Computed values

G0W0 with the Bethe-Salpeter equation (from r2SCAN) run on Li3Ag3PbBr8 (R3m) finished: computed E_g^opt (G0W0+BSE) = 3.41 eV, lowest G₀W₀-BSE excitation energy at Q = 0 = 3.41 eV, computed exciton binding energy E_b accounted for in the optical band gap = 0.38 eV
G0W0 with the Bethe-Salpeter equation (from r2SCAN) run on cubic perovskite calcium titanium oxide (remark: estimated for the indirect exciton, with the direct one at 4.05 eV) finished: computed E_g^opt (G0W0+BSE) = 3.54 eV; vs measured: CaTiO3 (perovskite, Pnma): band gap 3.5 eV (approximate)